{"compound": "AlEt3 adsorbed on GaN(0001), with OH on three in four of the top Ga atoms and H2O on the rest", "system": "coverage 0.95 per nm², intact", "method": "ωB97M-V//r2SCAN+rVV10", "remark": "not checked against measurements; the slab has an unscreened polarization field; counts from the monomer, though the vapour can be largely dimers; the surface is metastable, as it has a lower form; at best metastable, as a reacted form is lower in r2SCAN+rVV10", "adsorption energy (negative if bound) [eV]": -1.30}
{"compound": "HNMe2 adsorbed on GaAs(100)-(2×2), ending in As dimers with one H each", "system": "intact molecule, surface coverage 0.78 nm^-2", "method": "RPBE-D3//r2SCAN+rVV10", "remark": "not checked against measurements", "adsorption energy (negative if bound) [eV]": -0.46}
{"compound": "SiMe3Cl adsorbed on Si(100)-(2×1), with one Br on each dimer atom", "system": "intact molecule, surface coverage 0.85 nm^-2", "method": "HSE06-D3//r2SCAN+rVV10", "remark": "not checked against measurements", "adsorption energy (negative if bound) [eV]": -0.41}
{"compound": "HCOOH adsorbed on Ru(0001) precovered with 2.0 CH2CHCHCH2 per nm²", "system": "1.02 nm² cell", "method": "optB88-vdW//rev-vdW-DF2", "remark": "the same calculation in rev-vdW-DF2 missed its lab check on clean surfaces", "adsorption energy (negative if bound) [eV]": -0.95, "change in adsorption energy from the clean surface (positive if weaker) [eV]": -0.09}
{"compound": "Ru(EtCp)2 adsorbed on Al-terminated RuAl(100) precovered with 2.5 CH3 per nm²", "system": "surface cell area 1.61 nm²", "method": "RPBE//rev-vdW-DF2", "remark": "the same calculation in rev-vdW-DF2 missed its lab check on clean surfaces", "adsorption energy (negative if bound) [eV]": 0.31, "change in adsorption energy from the clean surface (positive if weaker) [eV]": 0.02}
{"compound": "Si2H6 adsorbed on Si-terminated CoSi2(111) precovered with 3.4 (EtCp) per nm²", "system": "1.49 nm² cell", "method": "RPBE//rev-vdW-DF2", "remark": "the same calculation in rev-vdW-DF2 missed its lab check on clean surfaces; the layer has a lower arrangement that the search missed", "adsorption energy (negative if bound) [eV]": 0.26}
{"compound": "Si2Cl6 adsorbate on the clean (100) surface of copper", "system": "intact molecule, surface coverage 0.99 nm^-2", "method": "vdW-DF2", "remark": "the same calculation in r2SCAN+rVV10 missed its lab check; at best metastable, as a reacted form is lower in r2SCAN+rVV10", "adsorption energy (negative if bound) [eV]": -0.48}
{"compound": "N2H4 on (CH3)3CN-precovered Mo(321) (3.0 (CH3)3CN/nm²)", "system": "surface cell area 1.67 nm²", "method": "rev-vdW-DF2", "remark": "this method missed its lab check on clean surfaces; the layer has a lower arrangement that the search missed; the search may have missed a lower arrangement of the layer", "adsorption energy (negative if bound) [eV]": -1.61}
{"compound": "CF2 on Ge(110) whose top Ge atoms each carry one H", "system": "intact molecule, surface coverage 0.74 nm^-2", "method": "HSE06-D3//r2SCAN+rVV10", "remark": "not checked against measurements; at best metastable, as a reacted form is lower in r2SCAN+rVV10", "adsorption energy (negative if bound) [eV]": -0.13}
{"compound": "Hdmap adsorbed on Al/Cu-terminated η2-CuAl(001) (axes b < c < a)", "system": "Hdmap: 1-dimethylamino-2-propanol", "method": "rev-vdW-DF2", "remark": "this method missed its lab check", "adsorption energy (negative if bound) [eV]": -1.50, "formation energy (against CH4(g), H2O(g), NH3(g) and H2(g)) [eV]": 3.01}
{"compound": "Ir(acac)3 adsorbate on the (211) face of Ir bearing an adlayer of 5.5 oxygen atoms per square nanometer", "system": "1.82 nm² cell, acac: acetylacetonate", "method": "RPBE//rev-vdW-DF2", "remark": "the same calculation in rev-vdW-DF2 missed its lab check on clean surfaces; the layer rearranges into a higher form than its reference, and a lower one may exist; the search may have missed a lower arrangement of the layer", "adsorption energy (negative if bound) [eV]": 1.40, "change in adsorption energy from the clean surface (positive if weaker) [eV]": 1.74}
{"compound": "SiH2Cl2 adsorbed on bare IrO2(110)", "system": "coverage 0.83 per nm², intact", "method": "rev-vdW-DF2", "remark": "the same calculation in r2SCAN+rVV10 missed its lab check; the thin slab distorts; at best metastable, as a reacted form is lower in r2SCAN+rVV10", "adsorption energy (negative if bound) [eV]": -1.77}